1. Al(N(CH₃)₂)3F(a) → Al(N(CH₃)₂)3(a) + F(a) on Al-terminated D0_23-type ZrAl₃(110): rev-vdW-DF2 aluminum-fluorine distance in the activated complex (bond being broken) 2.37 angstrom, magnitude of the TS imaginary frequency with the slab atoms held fixed 78 cm^-1, q_Bader(ads) at the TS -1.65 e, ΔZPE‡ (forward) -0.08 eV